| Formula | Symmetry | System | Functional | Atomic volume [Å³/atom] |
|---|---|---|---|---|
| Sr2Sc3InO8 | Cm | (100)-plane biaxial strain: +2.25% | HSE | 13.1 |